Computed values

We ran DFT (LDA) on RbCrSe2 (R3m) and found that its calculated band gap is 0.77 eV.
When Au₇CuAl₂ (I4/mmm) is calculated with DFT (r2SCAN), the calculated band gap is 0.00 eV.
When Y₂ZnSi (C2/m) is calculated with DFT (PBEsol), the calculated band gap is 0.00 eV.
We ran DFT (r2SCAN) on LiAlP₂S₆ (C2/c) and found that its calculated band gap is 3.15 eV.
We ran HSE03 on the (110) face of wolframite-type scandium tantalate (P2/c) (t_film = 11.0 Å) and found that its calculated band gap is 4.65 eV.
When a (110) film of Ti3WIr2 (about 9 Å thick ({110} on the underlying cubic axes), with Co for the outermost Ir) is calculated with HSE03, the calculated band gap is 0.00 eV.
When a (10-10) film of CaLa2Te3 (about 12 Å thick ({211} on the underlying cubic axes)) is calculated with hybrid DFT (HSE06), the calculated band gap is 0.00 eV.
We ran hybrid DFT (HSE06) on Ca₂ScCuO₆ (Fm3̄m) (remark: doubtful) and found that its calculated band gap is 0.93 eV.
When LiLuSeS (P1) is calculated with hybrid DFT (HSE06), the calculated band gap is 2.65 eV.
We ran r2SCAN+SOC on the (001) face of SrAuP (P2₁3) (t_film = 9.8 Å) and found that its calculated band gap is 0.33 eV.
When an isolated sheet of germanium monoxide (GeO) (Pmn2₁) (1-layer-thick film) is calculated with HISS, the calculated band gap is 4.25 eV.
We ran LDA+SOC on a (111) surface slab of YbIn₃ (approximately 8 Å thick) and found that its calculated band gap is 0.00 eV.